First-principles data

amorphous SiO2 with one OH group per six Si atoms (Si36O75H6 model), reaction Si-OH + HF → Si-F + H2O of one molecule with one Si-OH bond, one site selected for low TS energy, d(Si–O) = 1.62 Å, ∠Si–O–H = 122°, attacked Si with 4 O neighbors, leaving O with 1 H and 1 Si | r2SCAN+rVV10 (remark: barely checked against measurements; the glass is a bond-switching model; probably about 0.2 eV too low, to judge by coupled cluster on molecules; the highest of 2 saddles) | activation barrier (from the molecule's lowest state beside the bond): 0.90 eV
amorphous MgAl2O4, reaction Al-O + H2O → Al-OH + H-O of one molecule with one Al-O bond, at one 1.84 Å bond picked for a low transition state, with the attacked Al bonded to 5 O, and the leaving O to 2 Al and 1 Mg at angles of 94° and 141° to the bond | r2SCAN on r2SCAN+rVV10 geometries (remark: barely checked against measurements; a learned potential made the glass; other bonds change too; probably about 0.2 eV too low, to judge by coupled cluster on molecules; the search is unsure in glasses with a metal; includes the molecule's move from another atom, where it may react more easily; leaves out any barrier to the bond's final parting) | activation barrier (from the molecule's lowest state beside the bond): 0.52 eV